Crystal  Space group  System  Method  Remark  Surface energy σ [J/m²]
(01$\bar{1}$8)-oriented Bi$_2$TeSe$_2$ surface  R3m  -  r2SCAN+rVV10  -  0.40
(010)-oriented CuBF$_5$ surface  C2/c  -  r²SCAN  -  0.25
Sc6CAs2  P21/c  (001) surface  r²SCAN  -  1.30
(211)-oriented Cr3Si-type Mo$_3$Si surface  -  -  r²SCAN  -  2.82
(10$\bar{1}$)-oriented Sc$_4$GeTe$_3$ surface  P2/c  -  r²SCAN  -  0.52
(213)-oriented scheelite-type BiLiF$_4$ surface  -  -  r²SCAN  -  0.46
(111)-oriented ScAsS surface  P4/nmm  -  r²SCAN  -  0.62
(100)-oriented Sc$_3$NS$_3$ surface  Pnma  -  r²SCAN  -  0.41
(110)-oriented half-Heusler PdMgSb surface  -  -  PBEsol  -  0.99
(110)-oriented Pt$_2$CsP$_2$ surface  C2/m  -  r²SCAN  -  0.37
CuAu-ordered InGaP2  P-4m2  (210) surface  r²SCAN  -  0.92
(114)-oriented Nd$_2$LiS$_3$ surface  Immm  -  r²SCAN  -  0.73
(111)-oriented orthorhombic Ag$_2$Se surface  -  -  r2SCAN+rVV10  perhaps lowered by a distortion  0.61
(321)-oriented tetragonal Mn$_2$B surface  I4/mcm  -  r²SCAN  -  2.71
(100)-oriented AuPd$_8$Te$_2$ surface  Pnma  -  r²SCAN  -  0.95
(001)-oriented CuMg$_3$Sc$_4$ surface  P4/mmm  -  r²SCAN  -  1.02
MgS2O7  P-1  (101) surface  r²SCAN  -  0.34
(01$\bar{1}$5)-oriented Ti$_8$C$_4$N surface  R$\bar{3}$m  -  r²SCAN  -  2.47
(013)-oriented Sn$_2$NiY$_3$ surface  Pnma  -  r2SCAN+rVV10  -  1.19
BaCaSn  Pnma  (112) surface  r2SCAN+rVV10  -  0.75
(012)-oriented In$_4$IrBa surface  Pmma  -  r²SCAN  -  0.76
(100)-oriented Sc$_2$ZnS$_4$ surface  Fd$\bar{3}$m  -  r²SCAN  -  0.70
RbZnScTe3  Cmcm  (011) surface  r2SCAN+rVV10  -  0.41
(001)-oriented Sn$_3$Ca$_5$O surface  I4/mcm  -  r²SCAN  -  0.76
(321)-oriented CoNb$_2$ surface  I4/mcm  spin-restricted  r²SCAN  -  2.72
Co2Ga3  P-3m1  (01-11) surface, no spin  LDA  -  1.73
(10$\bar{1}$)-oriented SnFeLaSrO$_6$ surface  Pc  -  r2SCAN+U  -  1.31
(107)-oriented Ni$_4$Re$_3$ surface  I4/mmm  spin-restricted  r²SCAN  -  2.54
Al2BiSb  P-4m2  (100) surface  r2SCAN+rVV10  -  0.67
(10$\bar{1}$)-oriented Hf$_4$Ca$_4$O$_{11}$ surface  Pm  -  r²SCAN  may be polar  1.35
(211)-oriented Zn$_2$AgCu surface  Fm$\bar{3}$m  -  r²SCAN  -  1.11
(331)-oriented GaHfCu$_2$ surface  Fm$\bar{3}$m  -  r²SCAN  -  1.68